Q: What does RPBE//r2SCAN+rVV10 give for the reaction F(g) → F(surface) on Mo(110) slab, initially bare, with F surface coverage of 7.2 atoms per square nanometre (periodic surface cell, 0.84 nm² in area) (remark: r2SCAN+rVV10 missed its lab check)?
A: The mean differential reaction energy over the range from zero to this coverage is -4.67 eV.

Q: What does HSE06//r2SCAN+rVV10 give for the reaction O(surface) + F2(g) → 2 F(surface) + 1/2 O2(g) on rearranged form of fluorinated rutile TiO2(110), with terminal F and bridging F, after replacing 0.9 O per nm² by 2 F each (periodic surface cell, 1.15 nm² in area) (remark: not checked against measurements; sensitive to the slab's thickness)?
A: The mean differential reaction energy over the range from zero to this coverage is -4.09 eV.

Q: What does rev-vdW-DF2//r2SCAN+rVV10 give for the reaction N(surface) + 3 HBr(g) → 3 Br(surface) + NH3(g) on initially bare AlN(10-10), after replacing 1.1 N per nm² by 3 Br each (0.93 nm² cell) (remark: not checked against measurements)?
A: The mean differential reaction energy over the range from zero to this coverage is -4.74 eV.

Q: What does RPBE//r2SCAN+rVV10 give for the reaction H(g) → H(surface) on Al(111) slab, initially bare, with H surface coverage of 1.2 atoms per square nanometre (periodic surface cell, 0.83 nm² in area) (remark: r2SCAN+rVV10 missed its lab check)?
A: The mean differential reaction energy over the range from zero to this coverage is -1.93 eV.

Q: What does rev-vdW-DF2//r2SCAN+rVV10 give for the reaction O(surface) + F2(g) → 2 F(surface) + 1/2 O2(g) on restructured clean m-HfO₂(001) after substituting 2 F for each of 8.5 O atoms per nm² (periodic surface cell, 1.05 nm² in area) (remark: not checked against measurements; a rebuilt layer, which a real surface needn't reach)?
A: The mean differential reaction energy over the range from zero to this coverage is -4.87 eV.

Task: estimate the r2SCAN+rVV10 result for the reaction 1/2 Cl2(g) → Cl(surface) on Si(111):Cl with one Cl on every top-layer Si atom, plus 3.5 adsorbed Cl per nm² (periodic surface cell, 1.15 nm² in area) (remark: this method missed its lab check on metals; a rebuilt layer, which a real surface needn't reach).
Answer: mean differential reaction energy over the range from zero to this coverage -0.82 eV and interval-averaged reaction energy (coverage from 1.7/nm² to the current coverage) -1.19 eV

Task: estimate the rev-vdW-DF2//r2SCAN+rVV10 result for the reaction N(surface) + 3/2 F2(g) → 3 F(surface) + 1/2 N2(g) on initially bare β-Si3N4(10-10), after replacing 1.5 N per nm² by 3 F each (1.32 nm² cell) (remark: not checked against measurements; a rebuilt layer, which a real surface needn't reach).
Answer: mean differential reaction energy over the range from zero to this coverage -14.56 eV

Q: What does rev-vdW-DF2//r2SCAN+rVV10 give for the reaction HBr(g) → Br(surface) + 1/2 H2(g) on initially bare Cu(100), after adsorbing 15.8 Br per nm² (1.01 nm² cell) (remark: r2SCAN+rVV10 missed its lab check; a rebuilt layer, which a real surface needn't reach)?
A: The mean differential reaction energy over the range from zero to this coverage is -0.74 eV.